Simulation summary

Calculations on a freestanding (100)-oriented ZrO<sub>2</sub> thin film 2 cation layers thick, cut from the ferroelectric orthorhombic Pca2_1 phase (polar axis c, in-plane lattice relaxed, with areas as cut, bare) with HSE06 on r2SCAN+rVV10 geometries (remark: not checked against measurements) yield a bulk energy of the parent phase with respect to monoclinic P21/c bulk of 62.7 meV per cation.
Calculations on an isolated slab with 6 metal-atom layers built from bulk P42/nmc Hf<sub>0.5</sub>Zr<sub>0.5</sub>O<sub>2</sub> in the (110) orientation (indexed on a 3.6 × 3.6 × 5.2 Å cell, Hf and Zr in alternate planes, with 2 HCl taken up on each face per 26 Å² cell) with PBEsol on r2SCAN+rVV10 geometries (remark: not checked against measurements) yield a bulk energy of the parent phase with respect to monoclinic P21/c bulk of 106.6 meV per cation.
Calculations on a free-standing (110) film of 6 cation layers cut from tetragonal (P42/nmc) HfO2 (indexed on a 3.6 × 3.6 × 5.2 Å cell, with 2 × (O replaced by NH) on each face per 26 Å² cell) with one-shot HSE06 on r2SCAN+rVV10 orbitals and geometries (remark: not checked against measurements) yield a bulk energy of the parent phase with respect to monoclinic P21/c bulk of 155.5 meV per cation.